B2GP-PLYP-D3(BJ)//ωB97X-D3(BJ) gives gaseous Nb(NEt2) (name: (diethylamido)niobium) (remark: the triplet is spin-contaminated, so the true gap may differ much) a triplet–quintet electronic energy gap, E(triplet) − E(quintet) of 0.41 eV. B2GP-PLYP-D3(BJ)//ωB97X-D3(BJ) predicts that gaseous V(NMe2) (name: (dimethylamido)vanadium) (remark: the triplet is spin-contaminated, so the true gap may differ much) has a triplet–quintet electronic energy gap, E(triplet) − E(quintet) of 0.48 eV. B2GP-PLYP-D3(BJ)//ωB97X-D3(BJ) gives gaseous Ru(NMe2)⁺ (quintet, cation of: (dimethylamido)ruthenium) (remark: the triplet is spin-contaminated, so the true gap may differ much; a ground state's spin is unsure) a triplet–quintet electronic energy gap, E(triplet) − E(quintet) of 0.08 eV. PBE0-D3(BJ)//ωB97X-D3(BJ) predicts that gaseous WCl2Br⁻ (quintet, anion of: bromodichlorotungsten) (remark: the triplet is spin-contaminated, so the true gap may differ much) has a triplet–quintet electronic energy gap, E(triplet) − E(quintet) of 0.61 eV. PBE0-D3(BJ)//ωB97X-D3(BJ) predicts that gaseous IrClBr⁺ (quintet, cation of: bromochloroiridium) (remark: a ground state's spin is unsure) has a triplet–quintet electronic energy gap, E(triplet) − E(quintet) of 0.26 eV. B2GP-PLYP-D3(BJ)//ωB97X-D3(BJ) predicts that gaseous MoCl2(PMe3)2 (name: dichlorobis(trimethylphosphine)molybdenum) (remark: a ground state's spin is unsure) has a triplet–quintet electronic energy gap, E(triplet) − E(quintet) of -0.11 eV. B2GP-PLYP-D3(BJ)//ωB97X-D3(BJ) predicts that gaseous Mo(O)H⁻ (quintet, anion of: hydridooxomolybdenum) (remark: a ground state's spin is unsure) has a triplet–quintet electronic energy gap, E(triplet) − E(quintet) of 0.09 eV. r²SCAN-D4//ωB97X-D3(BJ) gives gaseous NbMe2⁻ (quintet, anion of: dimethylniobium) (remark: a ground state's spin is unsure) a triplet–quintet electronic energy gap, E(triplet) − E(quintet) of 0.35 eV.